Computed values

Task: estimate the r2SCAN meta-GGA result for a sheet of InGaSe2 (P3m1) (2 layers).
Answer: ionization potential 5.94 eV

Task: estimate the DFT (PBE) result for a (1 1 1)-oriented cubic Al3Ni surface (Pm-3m) (11.1 Å film).
Answer: calculated E_gap 0.00 eV
When bulk Al3Ni (Pnma) is measured, the band gap is 0 eV (metallic, no gap).

Q: What does r2SCAN+rVV10 give for a (11-20)-oriented trigonal ordered InP0.5Sb0.5 surface (P3m1) (6.6 Å film) (remark: doubtful: it includes the strain energy of another functional's geometry)?
A: The γ_surf is 0.56 J/m^2.

Q: What does PET-MAD-S 1.6 (machine-learned potential) give for tetragonal BaHfZn2 (P4/mmm) (remark: without LO-TO splitting)?
A: The maximum zone-center phonon frequency (no LO-TO splitting) is 152 cm⁻¹.

Q: What does DFT (PBEsol) give for tetragonal InGa2P3 (I-4m2)?
A: The E_f is -0.32 eV/atom.

Task: estimate the DFT (PBE) result for a (1 1 0)-oriented chalcopyrite LiInTe2 surface (6.9 Å film).
Answer: electron affinity (EA) 3.82 eV

Q: What does DFT-LDA give for monoclinic ordered Sc0.75Al0.25N (C2/m) (remark: doubtful: the gap is so narrow that the bands may be crossed or inverted)?
A: The calculated E_gap is 0.11 eV.

Q: What does DFT (PBEsol) give for the point defect V(Si)^{×} in c-Si (54-atom cell) (remark: doubtful)?
A: The net μ_spin per cell is 0.249 Bohr magnetons and the maximum local spin moment is 0.015 Bohr magnetons.

Task: estimate the DFT (PBEsol) result for ZrNb3N4 (Pm-3m) (remark: doubtful: it includes the strain energy of another functional's geometry).
Answer: enthalpy of mixing ΔH_mix from the Fm-3m end members ZrN and NbN 0.805 meV/atom

Q: What does DFT (PBEsol) give for a (1 1 0)-oriented 3C-SiC surface (F-43m) (4.6 Å film, hydrogen-capped)?
A: The ionization potential is 5.23 eV.

Task: estimate the PET-OMat-S (machine-learned potential) result for the (11-20) surface of BeSiP2 (R3m) (10.8 Å film).
Answer: γ_surf 0.93 J/m^2

Task: estimate the HSE06 hybrid DFT result for GeSi2N4 (Cc).
Answer: calculated largest gap near EF 5.031 eV and calculated energy gap between occupied and unoccupied states 5.031 eV

Task: estimate the PBEsol+D3(BJ) result for a (10-10)-oriented trigonal AlIn2Ga3As6 surface (P31m) (12.3 Å film).
Answer: electron affinity (EA) 3.99 eV

Q: What does DFT (PBEsol) give for a (1 1 1)-oriented face-centered cubic Pt surface (6.8 Å film)?
A: The DOS within ~0.2 eV of EF is 2.172 states/eV per atom.

Task: estimate the DFT (PBEsol) result for the (110) surface of CsCl-type RhIn (Pm-3m) (11.3 Å film).
Answer: average nearest-neighbor distance 2.716 Å, extent of the slab's atomic coordinates along the surface normal 9.373 Å and closest atom–atom distance 2.651 Å

Task: estimate the DFT (PBEsol) result for trigonal In3NPAs (P3m1).
Answer: length of lattice vector a 3.977 Å and lattice parameter c 9.944 Å